Calculated properties

| Formula | Space group | Theory | Result |
|---|---|---|---|
| La2ZnCoO6 | R-3 | r2SCAN+U | field gradient Vzz (O) 9.45 ×10²¹ V/m²; field gradient's asymmetry (O) 0.21; quadrupole coupling size (O) 5.85 MHz; highest NQR line (O) 1.74 MHz |
| MgBeS2 | P-4m2 | r2SCAN | distance to the next valence band 0.00 eV |
| Sc6GaP2Se3 | C2/m | r2SCAN | colour CIELAB (L*) 64; colour CIELAB (a*) 4; colour CIELAB (b*) 2; colour CIELAB (C*) 4 |
| alpha-trimagnesium diarsenide | - | r2SCAN | bulk modulus 54 GPa |
| Ca3LaZn8 | P3m1 | r2SCAN | plasma frequency 3.63 eV; rms Fermi velocity 4.91 ×10⁵ m/s; resistivity times mean free path 19.5 ×10⁻¹⁶ Ω m²; lowest plasma frequency 2.63 eV; highest plasma frequency 4.04 eV; resistivity times mean free path along best axis 16.3 ×10⁻¹⁶ Ω m² |
| CaTa2Al4 | I4/mmm | r2SCAN | interband ε2 (3 eV) 14; interband ε2 (5 eV) 12 |
| C15H8Br2O3 | P-1 | r2SCAN+rVV10 | mean Bader charge (C) 0.16 e; mean Bader charge (H) 0.16 e; mean Bader charge (O) -1.18 e; mean Bader charge (Br) -0.09 e |
| Zn2RhO4 | P4_122 | r2SCAN | magnetisation 0.15 T; spin polarisation at Fermi level -100 % |
| Ca2AgAu3Al4 | P-4m2 | r2SCAN | shear modulus 29.5 GPa; Young's modulus 79.5 GPa; Poisson ratio 0.35; density 7.31 g/cm³; hydrostatic bulk modulus 85.4 GPa; universal anisotropy index 0.20 |
| C8H8BrNO2 | P2_1 | r2SCAN+rVV10 | electron mass (along a) 2.0 m_e; electron mass (along b) 11 m_e |
| NaGeSbO5 | Pna2_1 | HSE06 | calculated band gap 4.46 eV |
| K2C3O5N4 | P2_1/c | r2SCAN | mean Bader charge (K) 0.89 e; mean Bader charge (C) 0.90 e; mean Bader charge (O) -0.71 e; mean Bader charge (N) -0.23 e |
| K7N12Cl | R-3 | r2SCAN | magnetisation 0.17 T; spin polarisation at Fermi level 100 % |
| NiPdCuAl | I-4m2 | r2SCAN | interband ε2 (0.5 eV) 30; interband ε2 (0.75 eV) 18; interband ε2 (1 eV) 21; interband ε2 (1.25 eV) 21; interband ε2 (1.5 eV) 20; interband ε2 (2 eV) 15 |
| Sr4Pd3Au | Pmm2 | r2SCAN | mean Bader basin volume (Sr) 20.9 Å³; mean Bader basin volume (Pd) 34.2 Å³; mean Bader basin volume (Au) 35.9 Å³ |
| Cs3Tl2InCl6 | C2/m | HSE06 | calculated least direct gap 3.73 eV; calculated band gap with spin-orbit coupling 3.60 eV; calculated least direct gap with spin-orbit coupling 3.60 eV |